DFT results

PBEsol ΔSCF on HSE06 geometries gives an added S atom (bonded to 3 O at 1.48 to 1.54 Å and 1 In at 2.57 Å; 0.9 Å into the amorphous InGaZnO4 from the interface) at an O vacancy with added S (charge +6; 0.9 Å into the amorphous InGaZnO4 from the interface) in a stack of amorphous Al2O3/amorphous InGaZnO4 heterostructure (remark: atoms' shifts narrowly missed their lab check; one small model of the interface; includes a wider rearrangement of the stack; an unsure alignment; atoms move off their sites) a core-level S 2p3/2 binding energy (from the valence band maximum of amorphous InGaZnO4, calibrated to one measured line) of 167.40 eV.

PBEsol ΔSCF on r2SCAN+rVV10 geometries predicts that a surface S atom (bonded to H and Zn, and to Zn of the adsorbate; 0.1 Å below the adsorbate-free surface's top heavy atom; one of 2 alike) beside the adsorbed product of the step S-H* + ZnEt2 → S-ZnEt* + C2H6 on zinc-blende ZnS(110) at one H2S per top Zn, of which 1/3 have split into SH and H (at a coverage of 0.82/nm²) (remark: its lab check passed, but had no case like this; the surface is metastable, as it has a lower form; the product may have lower forms) has a core-level S 2p3/2 binding energy (from the vacuum level of the adsorbate-free surface, calibrated to one measured line) of 167.04 eV and a core-level S 2p3/2 binding-energy shift (relative to the substrate's own line) of 0.57 eV.